First-principles data

monoclinic FeCoAs$_4$ (P2/m, monoclinic) by r²SCAN -> volume per atom 15.3 Å³/atom
(N2H6)(AsF3)F2 (Ama2) by r²SCAN+rVV10 -> volume per atom 8.9 Å³/atom
CuSbBO5 (C2/c) by r²SCAN+U -> volume per atom 10.4 Å³/atom
monoclinic RbPuNbO$_6$ (C2, monoclinic) by r²SCAN -> volume per atom 18.8 Å³/atom
cubic LaRu$_4$Sb$_{12}$ (Im-3, cubic) by r²SCAN -> volume per atom 23.9 Å³/atom
Pd6Zn2Si (P-62m) by r²SCAN -> volume per atom 14.3 Å³/atom
monoclinic K$_2$CoBr$_2$Cl$_4$ (C2/m, monoclinic) by r²SCAN+U+rVV10 -> volume per atom 25.3 Å³/atom
Ga6Ge5 (R-3c) by r²SCAN -> volume per atom 20.1 Å³/atom
tetragonal V$_4$RuRh$_4$ (I4/mmm, tetragonal) by r²SCAN -> volume per atom 13.6 Å³/atom
tetragonal LaAg$_4$Al$_2$ (I4/mmm, tetragonal) by r²SCAN -> volume per atom 19.3 Å³/atom
monoclinic MgHgCl$_4$ (C2/m, monoclinic) by r²SCAN+rVV10 -> volume per atom 23.9 Å³/atom
orthorhombic Sr$_2$PtH$_6$ (Cmce, orthorhombic) by r²SCAN -> volume per atom 12.1 Å³/atom